Simulation summary

At the MS0 level, BeMg₃O₄ (Cm, monoclinic) shows an electron effective mass m* of 0.39 m0.
At the r²SCAN+D3(BJ) level, Y₄Ge₂BrCl₃ (Cm, monoclinic) (remark: doubtful: the gap is so narrow that the bands may be inverted) shows an electron effective mass m* of 0.30 m0.
According to PBEsol+D3(BJ), chalcopyrite ZnSiN₂ has an electron effective mass m* of 0.35 m0.
According to r²SCAN, RuZrLiAs (F-43m, cubic) has an electron effective mass m* of 0.38 m0.
At the GGA-PBEsol level, Be₂Li₃NaTe₃S (Cm, monoclinic) (remark: doubtful) shows an electron effective mass m* of 0.81 m0.
At the r²SCAN level, CuAuCs₂Se₂ (C2/m, monoclinic) shows an electron effective mass m* of 0.40 m0.
At the LDA level, Ti₂MgCaO₆ (R3, rhombohedral) shows an electron effective mass m* of 3.37 m0.
According to AM05, half-Heusler IrTaGe has an electron effective mass m* of 0.26 m0.
At the GGA-PBEsol level, CsKNa2Se2 (P4mm) shows an electron effective mass m* of 0.24 m0.
At the GGA-PBEsol level, Sr₅BaS₂Se₄ (C2/m, monoclinic) (remark: doubtful) shows an electron effective mass m* of 0.39 m0.
At the LDA level, As₂Sb₂S₃Se₃ (R3m, rhombohedral) shows an electron effective mass m* of 0.23 m0.
At the GGA-PBEsol level, NbCsNa₂O₄ (I-42m, tetragonal) shows an electron effective mass m* of 0.61 m0.
According to GGA-PBEsol, AlNaTe₂ (P-3m1, trigonal) has an electron effective mass m* of 0.32 m0.
According to GGA-PBEsol, AlGa₃SbP₃ (Pm, monoclinic) (remark: doubtful: the gap is so narrow that the bands may be inverted) has an electron effective mass m* of 0.19 m0.
At the r²SCAN level, Y₂Ga₂BN₅ (Imm2, orthorhombic) shows an electron effective mass m* of 0.24 m0.
At the GGA-PBEsol level, ScRb₃Br₆ (R-3, rhombohedral) (remark: doubtful) shows an electron effective mass m* of 2.95 m0.
According to HISS, InBr2I (P63/mmc) has an electron effective mass m* of 0.67 m0.
According to BLYP, Na3Ag3SbAs (R3m) has an electron effective mass m* of 0.21 m0.
According to BLYP, GaHg₂NaS₄ (I-42m, tetragonal) has an electron effective mass m* of 0.12 m0.
At the GGA-PBEsol level, PbMgSeS (P1, triclinic) (remark: doubtful: it relaxed to a cell whose proportions differ from the given one's by over 8%) shows an electron effective mass m* of 0.35 m0.
At the LDA level, GaNaGeS₄ (I-4, tetragonal) shows an electron effective mass m* of 0.40 m0.
At the rev-vdW-DF2 level, stannite ZnAg₂GeS₄ shows an electron effective mass m* of 0.09 m0.
According to GGA-PBEsol, ZrLi₂KCsTe₄ (P2, monoclinic) (remark: doubtful) has an electron effective mass m* of 1.04 m0.
According to GGA-PBEsol, Ag₂CaSiS₃Se (P1, triclinic) (remark: doubtful: the gap is so narrow that the bands may be inverted) has an electron effective mass m* of 0.24 m0.
At the AM05 level, B₃Al₂As₄Sb (R3m, rhombohedral) (remark: doubtful: the gap is so narrow that the bands may be inverted) shows an electron effective mass m* of 0.24 m0.
At the r²SCAN+D4 level, KNa2Ag3SbP (R3m) shows an electron effective mass m* of 0.26 m0.
At the LDA level, BiLaO₄ (C2/c, monoclinic) shows an electron effective mass m* of 0.38 m0.
At the HLE16 level, Hf2ZrSnSe8 (P3m1) shows an electron effective mass m* of 0.69 m0.
At the GGA-PBEsol level, Y₂LaO₄I (P4/mmm, tetragonal) shows an electron effective mass m* of 0.88 m0.
According to GGA-PBEsol, InSnRbBr₂Cl₄ (C2, monoclinic) has an electron effective mass m* of 1.00 m0.
According to GGA-PBEsol, TiAuAgCs₂S₄ (C222, orthorhombic) has an electron effective mass m* of 0.60 m0.
At the HISS level, LuYLi₆Sb₄ (C2/m, monoclinic) (remark: doubtful) shows an electron effective mass m* of 0.32 m0.